Simulation summary

| formula | space group | functional | result |
|---|---|---|---|
| Th(AsO4)Cl | C2/m | r2SCAN shifted to the HSE06 gap | refractive index for 589 nm light polarised parallel to the b-axis 1.78; refractive index n_c at 589 nm 1.86; refractive index at 589 nm normal to the bc plane 1.89 |
| Li4VTe3O12 | P2 | r2SCAN shifted to the HSE06 gap | n (λ = 589 nm, E nearly ⊥ bc) 2.02; refractive index for 589 nm light polarised parallel to the b-axis 2.12; n (λ = 589 nm, E at 3° to c) 2.17 |
| RaMnF4 | Cmc21 | r2SCAN+U shifted to the HSE06 gap | real part of the refractive index for E ∥ a at 589 nm 1.56; refractive index for 589 nm light polarised parallel to the b-axis 1.54; refractive index n_c at 589 nm 1.56 |
| RbHgIF2 | P21/m | r2SCAN+rVV10 shifted to the HSE06 gap | refractive index for 589 nm light polarised parallel to the b-axis 1.73; n (λ = 589 nm, E at 31° to c) 1.75; refractive index at 589 nm for light polarized at 24° to a 2.03 |
| LiPb2US5 | Cmc21 | r2SCAN+rVV10 shifted to the HSE06 gap | real part of the refractive index for E ∥ a at 589 nm 3.35; refractive index for 589 nm light polarised parallel to the b-axis 3.35; refractive index n_c at 589 nm 2.95 |
| Rb3KAg2Sb2 | Pm | r2SCAN+rVV10 shifted to the HSE06 gap | refractive index at 589 nm for light polarized at 37° to a 2.78; refractive index for 589 nm light polarised parallel to the b-axis 3.45; n (λ = 589 nm, E at 51° to c) 3.58 |
| RbFeNbS3 | P21/m | r2SCAN shifted to the HSE06 gap | refractive index for 589 nm light polarised parallel to the b-axis 2.88; refractive index at 589 nm for light polarized at 20° to a 2.79; n (λ = 589 nm, E at 47° to c) 2.96 |
| CaHfV2O8 | I-4m2 | r2SCAN shifted to the HSE06 gap | real part of the refractive index at 589 nm with the electric field perpendicular to c 2.10; refractive index n_c at 589 nm 2.29 |
| LaSnF5 | C2/c | r2SCAN shifted to the HSE06 gap | refractive index for 589 nm light polarised parallel to the b-axis 1.54; real part of the refractive index for E ∥ a at 589 nm 1.59; refractive index along c* at a wavelength of 589 nm 1.60 |
| Li2CaSiSe4 | I-42m | r2SCAN shifted to the HSE06 gap | real part of the refractive index at 589 nm with the electric field perpendicular to c 2.43; refractive index n_c at 589 nm 2.39 |
| Y2CSe | P63/mmc | r2SCAN shifted to the HSE06 gap | real part of the refractive index at 589 nm with the electric field perpendicular to c 3.11; refractive index n_c at 589 nm 3.61 |
| BaUI6 | Cc | r2SCAN+rVV10 shifted to the HSE06 gap | n (λ = 589 nm, E at 38° to c) 2.06; refractive index at 589 nm for light polarized at 26° to a 2.07; refractive index for 589 nm light polarised parallel to the b-axis 2.09 |
| Rb2PbCl4 | Pbam | r2SCAN+rVV10 shifted to the HSE06 gap | real part of the refractive index for E ∥ a at 589 nm 1.77; refractive index for 589 nm light polarised parallel to the b-axis 1.79; refractive index n_c at 589 nm 1.80 |
| Nd4Zr3TiO14 | R-3m | r2SCAN shifted to the HSE06 gap | real part of the refractive index at 589 nm with the electric field perpendicular to c 2.09; refractive index n_c at 589 nm 2.11 |
| Mn2(SO3)(OH)2 | Pnma | r2SCAN+U shifted to the HSE06 gap | real part of the refractive index for E ∥ a at 589 nm 1.77; refractive index for 589 nm light polarised parallel to the b-axis 1.80; refractive index n_c at 589 nm 1.76 |
| PtRhF6 | C2 | r2SCAN shifted to the HSE06 gap | refractive index at 589 nm for light polarized at 34° to a 2.23; refractive index for 589 nm light polarised parallel to the b-axis 2.30; n (λ = 589 nm, E at 29° to c) 2.82 |